First-principles data

- amorphous InGaZnO4 of low density (5.24 g/cm³), Ga atom (with a share of the trapped electrons; neighbours O at 1.86, 1.89 and 1.91 Å; nearest metal Ga at 2.57 Å; 1.57 Å from the defect) at an O vacancy (charge 0; the missing O was bonded to 2 Ga and 1 Zn; nearest metals Ga at 1.4 Å, Ga at 1.6 Å, Zn at 2.2 Å, Ga at 3.3 Å and In at 3.3 Å): r2SCAN (remark: a learned potential made the glass) change in atomic-sphere s occupancy Δn$_{s}$ (same atom, with the defect minus without) 0.07